Simulation summary

Al2Y (Fd-3m), 0.2 at.% excess Al by RPBE + transition-state theory with r²SCAN vibrations (remark: the same calculation in r2SCAN missed its lab check on diffusion in compounds; a lower path may exist) => activation energy for net-transport (not tracer) diffusion of Y at 300 °C 1.10 eV, log₁₀ of the Y diffusivity for net mass transport (not the tracer diffusivity) in cm²/s at 100 °C -19.7, log₁₀ of the Y diffusivity for net mass transport (not the tracer diffusivity) in cm²/s at 300 °C -14.6, log₁₀ of the Y diffusivity for net mass transport (not the tracer diffusivity) in cm²/s at 400 °C -13.1
SiO$_2$ on InGaZnO$_4$ (both amorphous), In atom (bonded to 6 O at 2.11 to 2.26 Å; 2.5 Å from the defect's centre; 6.5 Å into the amorphous InGaZnO4 from the interface) at an O vacancy with added H (charge +3; 6.3 Å into the amorphous InGaZnO4 from the interface) in a stack by PBEsol ΔSCF on HSE06 geometries (remark: atoms' shifts narrowly missed their lab check; one small model of the interface; includes a wider rearrangement of the stack; atoms move off their sites; the passivant doesn't stay bonded at the defect) => In 3d core-level shift relative to the same atom in the defect-free structure 0.76 eV, initial-state part of the defect-induced In 3d BE shift (same atom, with vs. without the defect) 0.76 eV, In 3d ΔBE, final-state part (with defect minus without, same atom) 0.00 eV
F/InP(110) with 12.2 F atoms nm⁻² adsorbed on the originally clean surface, removal of one surface atom as InF3(g), lateral cell area of 1.47 nm² by rev-vdW-DF2//r²SCAN+rVV10 (remark: not checked against measurements; a rebuilt layer, which a real surface needn't reach; an upper bound) => removal energy of the most easily removed site found, with surface species providing any ligands 4.23 eV
HfO$_2$ (polar orthorhombic Pca2₁) doped with Al on 12.5% of the cation sublattice and charge-balanced by vacancies on 3.12% of O sites, zero pressure, single Hf$_{28}$Al$_4$O$_{62}$ SQS realization, uniform (no nucleation or domain walls) switching via Pbcm with through-plane O displacement past the cations by HSE06 on r²SCAN+rVV10 geometries (remark: a more distorted form of the stress-free polar phase is lower) => calculated VBM–CBM gap (at the transition state) 4.93 eV
HfO$_2$ (polar orthorhombic Pca2₁) doped with Bi on 6.25% of the cation sublattice and charge-balanced by vacancies on 1.56% of O sites, fully relaxed, single Hf$_{30}$Bi$_2$O$_{63}$ SQS by HSE => average clamped static dielectric constant 22.0, clamped static relative permittivity along a (long axis) 19.7, constant-strain static dielectric constant, b-axis component 23.0, static k value along the polar c axis at fixed strain 23.4
TS2 for aqueous Ge–Si hydrolysis of GeH$_2$(SiH$_3$)-SiH$_3$ (SiGe cluster model) by H2O, 3 further explicit waters, in pure water, direct path with no adduct; at this point: 2 H transfers by ωB97M-V/SMD//B3LYP-D4 => central Ge atomic charge (IAO) 0.64 e, IAO charge on the leaving Si -0.10 e
non-crystalline In–Ga–Zn oxide with [In]:[Ga]:[Zn] = 1:3:6, O atom (neighbours Ga at 1.78 Å (which has 3 O), Zn at 1.90 Å (4 O), Zn at 1.97 Å (5 O); 2.91 Å from the defect) at an O vacancy (charge +1; the missing O was bonded to 1 Ga and 3 Zn; nearest metals Ga at 1.8 Å, Zn at 1.9 Å, Zn at 2.1 Å, Zn at 2.6 Å and Zn at 3.3 Å) by r²SCAN (remark: not checked against measurements; a learned potential made the glass; this form is never the stable one in HSE06) => isotropic ¹⁷O hyperfine constant a$_{iso}$ -36.8 MHz, oxygen-17 principal hyperfine parameter A of smallest magnitude -20.9 MHz, intermediate-magnitude principal value of the ¹⁷O hyperfine tensor -21.3 MHz, principal value of A(¹⁷O) with the largest magnitude -68.2 MHz
NbAs (niobium arsenide) (I4$_1$md, #109), freestanding 0.96-nm-diameter nanowire oriented along the [110] direction, Nb$_{10}$As$_{10}$ per period, 20 atoms in total by r²SCAN (remark: partly reconstructed from the ideal cut) => density of states at the Fermi level 0.496 states/(eV atom)